DFT results

ZrVO4 in P2/c was studied in r2SCAN+U, where its mass per unit volume equals 5.48 g/cm^3 and its formation energy with respect to competing phases equals 5 meV/atom.

Ti$_5$Al$_2$CN$_2$ in R3m (temperature: 300) was studied in DFT-r2SCAN (remark: without scattering by electrons; metallic, and in good metals electrons carry most of the heat; the lattice part leaves out scattering by electrons, so may be too high), where its largest eigenvalue of κ$_{lat}$ (r2SCAN, phonon BTE, T = 300 K) equals 38.69 W/(m K), its Tr(κ$_L$)/3 of the isotopically pure material at 300 K (BTE, r2SCAN functional) equals 33.28 W/(m K), its aa component of the lattice thermal conductivity tensor at 300 K (BTE with r2SCAN force constants) equals 38.69 W/(m K), its κ$_L$ along b at 300 K (r2SCAN, phonon BTE) equals 38.69 W/(m K) and its κ$_L$,c(300 K) from DFT (r2SCAN) + phonon BTE equals 15.05 W/(m K).

Within DFT-PBEsol, NdCd$_6$ in P4/mmm is found to have a f → unoccupied band transition energy within Hubbard-I of 4.8 eV.

Within DFT-r2SCAN, Ni3RhSi4 in Pm is found to have a mass per unit volume of 6.52 g/cm^3, a formation energy with respect to competing phases of 4 meV/atom, a cohesive energy of 5.32 eV atom⁻¹ and an electronic density of states at the Fermi level N(E$_F$) of 0.24 per eV per atom.

Within Boltzmann equation in r2SCAN, MgHfO$_3$ in R-3 (temperature: 300) is found to have a directionally averaged lattice thermal conductivity κ$_L$ at 300 K from the r2SCAN phonon BTE of 9.37 W/(m K), a κ$_{lat}$ along the lowest-conductivity axis (T = 300 K, r²SCAN) of 9.30 W/(m K), a max-to-min anisotropy ratio of the phonon thermal conductivity at 300 K from r²SCAN BTE calculations of 1.02, a mean ratio of phonon line width to phonon frequency at 300 K (DFT-BTE, r2SCAN) of 1.70 % and a relative coherence contribution to the lattice thermal conductivity at 300 K (BTE, r2SCAN) of 3.00 %.

Within DFT-HSE06, Zr3TiSn4O12 in Pm is found to have an electronic dielectric constant of 5.25, a lowest optical phonon frequency at Γ of 55 cm-1 and a frequency of the highest optical mode at the Γ point (LO–TO splitting included) of 766 cm-1.

Within strained cells' stresses (r2SCAN), Ba$_4$ZrO$_6$ in R-3c is found to have a longitudinal elastic modulus (AMSET input) of 136 GPa.

Within r2SCAN+rVV10, MgB2C2 in Pnnm is found to have a heat of formation of -0.23 eV atom⁻¹.

The (0001) surface of Ce6ScO12 in R-3 was studied in DFT-r2SCAN, where its electron work function equals 3.53 eV.

Within r2SCAN+rVV10, with independent particles, Sn2Te3 in R-3m is found to have an extinction coefficient κ of the film at a wavelength of 248 nm of 2.40 and a film refractive index at 248 nm of 1.07.

LiNiSn$_2$ in R3m was studied in DFT-r2SCAN, where its RMS Fermi velocity v$_F$,rms equals 9.44 10⁵ m/s, its plasma frequency for light polarized along a equals 5.99 eV, its plasma frequency along the b axis equals 5.99 eV and its plasma energy along the c direction equals 5.48 eV.

ordered CdSiAs$_{0.5}$P$_{1.5}$ in C2 was studied in phonons at Γ and the response to a field (r2SCAN), where its static dielectric constant used in AMSET equals 12.5 and its effective polar phonon frequency in energy units equals 34 meV.